First-principles data

RPBE//r2SCAN+rVV10 gives the reaction Hf(MeCp)2Me2 → C14H19Hf* + H* (by C-H scission; Hf(MeCp)2Me2 = dimethylbis(methylcyclopentadienyl)hafnium) on clean (111) facet of Pt (simulation cell cross-section 1.07 nm²) (remark: not checked against measurements; its electronic state is in doubt) a reaction energy before product desorption, relative to the separated reactants of 0.91 eV.

DFT-r2SCAN predicts that the F_O-Vac_O complex in monoclinic HfO2 (space group P2_1/c, #14) (at O sites with 3 Hf neighbors (average 2.08 Å) and 3 Hf neighbors (average 2.08 Å), spin moment 0 μB in the +3 charge state and 1 μB in the +2 charge state) (remark: the pair isn't bound at some charges; such values missed their lab check) has a full width at half maximum of the emission band at 0 K for electron capture at charge +3 of 0.49 eV.

DFT-r2SCAN predicts that a H_i center in zinc-blende ZnSe (charge-state-specific ground-state geometry) (remark: not checked against measurements) has a lowest diagonal component of the elastic dipole tensor in its principal axes, for charge state -1 and a Fermi level at the valence band edge (positive if it swells the crystal) of -0.1 eV, a middle eigenvalue of the elastic dipole tensor, charge state -1, E_F at the valence band maximum (positive for lattice expansion) of 1.8 eV and a highest principal component of the elastic dipole tensor, P_max (charge state -1, Fermi level at the valence band maximum, positive for expansion of the host) of 2.7 eV.

DFT-r2SCAN predicts that a Ga atom (bonded to 5 O at 1.86 to 2.09 Å) in a-InGaZnO (In:Ga:Zn = 2:1:2) (undefected host, quenched structure no. 1) (remark: such values missed their lab check; a learned potential made the glass) has a ⁷¹Ga quadrupolar coupling constant C_Q of 26.5 MHz and an EFG asymmetry parameter η of 0.19.

ωB97M-V/SMD//B3LYP-D4 predicts that the first intermediate in the aqueous cleavage of the Si-N bond of Si(NH2)(OH)2-N(SiH3)2 (a cluster model of silicon nitride) by H3PO4 (3 further explicit waters, etchant at 1 mol/L, associative path; at this point: adduct) has a Wiberg index of the scissile Si–N bond to the leaving group of 0.69, an IAO atomic charge at the Si centre of 1.80 e and an IAO charge on the leaving N of -1.34 e.

ωB97M(2)//PBE0-D3(BJ) predicts that the gas-phase reaction YCp2I → YCp2 + I (remark: not checked against measurements) has a reaction enthalpy for bond cleavage at 298 K of 401.1 kJ/mol.

r2SCAN + dilute-defect thermodynamics predicts that AlCu3 (space group Pmmn, #59) (off-stoichiometric with 0.2 at% extra Cu, axes chosen so that a < b) (remark: this method missed its lab check on diffusion in compounds) has an E_a,eff for V_Al-mediated diffusion along [001] at 300 °C (formation + migration) of 5.49 eV, an E_a,eff for V_Cu-mediated diffusion along [001] at 300 °C (formation + migration) of 2.04 eV and an E_a,eff for Cu_i-mediated diffusion along [001] at 300 °C (formation + migration) of 3.35 eV.

r2SCAN ΔSCF on r2SCAN+rVV10 geometries predicts that an In atom (in C5H8InO3; bonded to 3 O, and to 2 O of the surface) of the adsorbed product of the step O-In(acac)2* + H2O → O-In(OH)(acac)* + Hacac (earlier: In(acac)3 binds at O-H and loses acac as Hacac) on a-InGaZnO4 with OH coverage of 6.9 nm⁻² (adsorbate coverage of 0.86 per nm²) (remark: its lab check passed, but had no case like this; one small patch, and a learned potential made the glass; the surface is metastable, as it has a lower form; the product may have lower forms) has an In 3d5/2 relative binding energy (substrate line set to zero) of 0.66 eV, an In 3d5/2 BE shift from the substrate line (initial-state part only) of 0.19 eV and a final-state contribution to the In 3d5/2 core-level shift relative to the substrate peak of 0.47 eV.

HSE06 on r2SCAN geometries gives a Zn atom (bonded to 4 O at 1.91 to 2.10 Å) in amorphous In-Ga-Zn oxide (In:Ga:Zn = 5:1:6) (defect-free, quenched sample 4) (remark: such values missed their lab check; a learned potential made the glass) a C_Q(⁶⁷Zn) of -23.0 MHz.

DFT-HSE06 predicts that a Vac_O center in alpha-Al2O3 (space group R-3c, #167) (N↑ − N↓ equivalent to 0 μB at q = 0 and 1 μB at q = -1) (remark: one charge is never the lowest (negative U); from an extrapolated curve; such barriers missed their lab check, and real ones can be far lower) has a classical electron capture barrier at charge 0 from the configuration coordinate diagram of 0.34 eV and a non-radiative electron-capture barrier by Marcus theory, starting from charge state 0 of 0.34 eV.

transition-state theory on r2SCAN+rVV10 predicts that the reaction C-H* + RuO4 → C-(RuO4·H)* on methylated amorphous SiO2 (a model of SiOCH), with 2.8 Si-CH3 and 1.4 OH per nm² (1.45 nm² cell, gas at 10 Pa) (remark: this method missed its lab check on sticking probabilities; a lower, reacted state exists; one patch of a glass that a learned potential made; the slab may have a lower form) has a log₁₀ of the net reaction rate per surface site (s⁻¹) at 150 °C, side reactions ignored of -8.9, a log₁₀ of the net reaction rate per surface site (s⁻¹) at 250 °C, side reactions ignored of -7.2, a log₁₀ of the net reaction rate per surface site (s⁻¹) at 350 °C, side reactions ignored of -6.0 and a log₁₀ of the net reaction rate per surface site (s⁻¹) at 450 °C, side reactions ignored of -5.2.

LAK + Boltzmann transport with a constant mean free path gives YPt2 (space group Fd-3m) (r2SCAN structure) (remark: not checked against measurements) a Δρ_⊥/ρ_0 (orbital, averaged over three axes, Bλ = 100 T·nm) of 1.4 %, a Δρ_⊥/ρ_0 (orbital, averaged over three axes, Bλ = 1000 T·nm) of 53 %, an ordinary (orbital) longitudinal magnetoresistance averaged over three axes at a field–mean-free-path product of 100 T nm of 0.45 % and an ordinary (orbital) longitudinal magnetoresistance averaged over three axes at a field–mean-free-path product of 1000 T nm of 9.4 %.

TASK on r2SCAN geometries gives heavily arsenic-doped Si3Ge (P-4m2) with 12.5% germanium-site substitution (1.5×10²¹ cm⁻³) (chemically ordered alloy, periodic neutral impurities, r2SCAN lattice of the undoped host, spin-orbit coupling neglected) (remark: not checked against measurements) a doped-to-undoped band velocity ratio at the Fermi surface, corrected for supercell band folding of 1, a spectral weight retained by the unfolded band at E_F of 93 %, a projection of the band onto As atoms at the Fermi surface of 8.0 % and a host band weight on the substitution site before doping (at the Fermi surface) of 4.5 %.

RPBE gives the rhenium–vacancy pair moving on the molybdenum sublattice in Mo (space group Im-3m, #229) (path: the lowest for long-range travel) (remark: a rival form or path lies close; the same calculation in PBEsol missed its lab check) a pressure derivative of the migration barrier, dE_m/dP of 0.3 Å3, a dE_m/dε for in-plane biaxial strain, (110) plane (ε > 0 in tension, min. over orientations) of -26 meV/%, a strain derivative of the migration barrier for biaxial strain in the (110) plane (tensile positive), maximum over orientations of 16 meV/% and a strain derivative of the migration barrier for uniaxial stress along [100] (tensile strain positive) of -2 meV/%.

rev-vdW-DF2 predicts that splitting of chemisorbed CH3CHCH2 into adsorbed CH3CHCH and a hydrogen adatom on Si-terminated C54-type TiSi2(111) has a d(C–H) at the transition state for the bond being cleaved of 1.67 Å, a magnitude of the TS imaginary frequency with the slab atoms held fixed of 920 cm⁻¹, a q_ads(TS), net Bader charge of -1.41 e and a ZPE correction to E_a,fwd of -0.16 eV.

PBE0-D3(BJ)//ωB97X-D3(BJ) gives the gas-phase dissociative electron attachment e⁻ + HfCl2(OtBu) → HfCl2 + OtBu⁻ (remark: not checked against measurements) a thermochemical onset at 0 K of 3.68 eV.